ScMn2Zn4 (I4/mmm) was studied in PBEsol+DMFT (remark: not the ground state), where its largest long-lived d-shell local moment in the paramagnetic state equals 3.069 μ_B and its largest instantaneous d-shell moment m_inst equals 3.311 μ_B.
Within PBEsol+DMFT, Pt3RhCo6 (P3m1) is found to have a largest long-lived d-shell local moment in the paramagnetic state of 1.362 μ_B, a largest instantaneous d-shell moment m_inst of 1.820 μ_B and an effective mass enhancement of 2.557.
Within PBEsol+DMFT, Co3AgPd2Sb6 (R-3) is found to have a largest long-lived d-shell local moment in the paramagnetic state of 0.232 μ_B, a largest instantaneous d-shell moment m_inst of 1.356 μ_B and an effective mass enhancement of 1.290.
Within PBEsol+DMFT, Ta4OsFe3 (P4/mmm) is found to have a largest long-lived d-shell local moment in the paramagnetic state of 1.289 μ_B, a largest instantaneous d-shell moment m_inst of 2.026 μ_B and an effective mass enhancement of 2.919.
Within PBEsol+DMFT, FeCo4Ni8 (C2/m) (external pressure of 4 GPa) is found to have a largest long-lived d-shell local moment in the paramagnetic state of 2.144 μ_B and a largest instantaneous d-shell moment m_inst of 2.527 μ_B.
Within PBEsol+DMFT, Sr2Ag2MnO2Se2 (I4/mmm) is found to have a largest long-lived d-shell local moment in the paramagnetic state of 4.679 μ_B and a largest instantaneous d-shell moment m_inst of 4.710 μ_B.
Within PBEsol+DMFT, Co4ZnSi3 (R3) (under biaxial strain of -1.6% in the (0001) plane) is found to have a largest long-lived d-shell local moment in the paramagnetic state of 0.234 μ_B, a largest instantaneous d-shell moment m_inst of 1.333 μ_B and an effective mass enhancement of 1.420.
Mo4Ag3O12 (Im-3) was studied in PBEsol+DMFT, where its largest long-lived d-shell local moment in the paramagnetic state equals 0.119 μ_B, its largest instantaneous d-shell moment m_inst equals 1.605 μ_B and its effective mass enhancement equals 1.145.
Ni2Se3 (R-3m) was studied in PBEsol+DMFT, where its largest long-lived d-shell local moment in the paramagnetic state equals 0.123 μ_B, its largest instantaneous d-shell moment m_inst equals 1.083 μ_B and its effective mass enhancement equals 1.272.
NiIn4 (I41/a) was studied in PBEsol+DMFT, where its largest long-lived d-shell local moment in the paramagnetic state equals 0.046 μ_B, its largest instantaneous d-shell moment m_inst equals 0.956 μ_B and its effective mass enhancement equals 1.079.
MoS2 (P-6m2) was studied in PBEsol+DMFT, where its largest long-lived d-shell local moment in the paramagnetic state equals 0.048 μ_B and its largest instantaneous d-shell moment m_inst equals 1.726 μ_B.
CoNi5 (P4/mmm) (+1% biaxial strain in the (001) plane) was studied in PBEsol+DMFT, where its largest long-lived d-shell local moment in the paramagnetic state equals 1.137 μ_B, its largest instantaneous d-shell moment m_inst equals 1.714 μ_B and its effective mass enhancement equals 2.376.
Co2Ag2Cu (I4mm) was studied in PBEsol+DMFT, where its largest long-lived d-shell local moment in the paramagnetic state equals 1.145 μ_B, its largest instantaneous d-shell moment m_inst equals 1.704 μ_B and its effective mass enhancement equals 3.328.
Y3Rh2LiIn3 (P-62m) was studied in PBEsol+DMFT, where its largest long-lived d-shell local moment in the paramagnetic state equals 0.040 μ_B, its largest instantaneous d-shell moment m_inst equals 1.176 μ_B and its effective mass enhancement equals 1.024.
WC-type VC was studied in PBEsol+DMFT, where its largest long-lived d-shell local moment in the paramagnetic state equals 0.266 μ_B, its largest instantaneous d-shell moment m_inst equals 1.744 μ_B and its effective mass enhancement equals 1.258.
Within PBEsol+DMFT, Fe3Cu (P63/mmc) is found to have a largest long-lived d-shell local moment in the paramagnetic state of 1.509 μ_B, a largest instantaneous d-shell moment m_inst of 2.224 μ_B and an effective mass enhancement of 3.937.
TiCoIrAl (P4222) was studied in PBEsol+DMFT, where its largest long-lived d-shell local moment in the paramagnetic state equals 0.630 μ_B, its largest instantaneous d-shell moment m_inst equals 1.565 μ_B and its effective mass enhancement equals 1.952.
Within PBEsol+DMFT, ReNb2WSe8 (P-6m2) is found to have a largest long-lived d-shell local moment in the paramagnetic state of 0.250 μ_B, a largest instantaneous d-shell moment m_inst of 1.712 μ_B and an effective mass enhancement of 1.110.
MgCd2Ni2O5 (Cm) was studied in PBEsol+DMFT, where its largest long-lived d-shell local moment in the paramagnetic state equals 1.903 μ_B and its largest instantaneous d-shell moment m_inst equals 1.933 μ_B.
Within PBEsol+DMFT, MnNi2Al (P4/mmm) is found to have a largest long-lived d-shell local moment in the paramagnetic state of 3.338 μ_B and a largest instantaneous d-shell moment m_inst of 3.521 μ_B.
Within PBEsol+DMFT, Co5GaC2 (Immm) (+1% biaxial strain in (001), no Poisson relaxation) is found to have a largest long-lived d-shell local moment in the paramagnetic state of 0.491 μ_B, a largest instantaneous d-shell moment m_inst of 1.528 μ_B and an effective mass enhancement of 1.565.
Within PBEsol+DMFT, Ni3Bi (I4/mmm) is found to have a largest long-lived d-shell local moment in the paramagnetic state of 0.108 μ_B, a largest instantaneous d-shell moment m_inst of 0.962 μ_B and an effective mass enhancement of 1.533.
Within PBEsol+DMFT, KMnAs (P4/nmm) (remark: not the ground state) is found to have a largest long-lived d-shell local moment in the paramagnetic state of 2.629 μ_B and a largest instantaneous d-shell moment m_inst of 3.058 μ_B.
Within PBEsol+DMFT, VO (P-62m) is found to have a largest long-lived d-shell local moment in the paramagnetic state of 1.440 μ_B, a largest instantaneous d-shell moment m_inst of 2.224 μ_B and an effective mass enhancement of 2.509.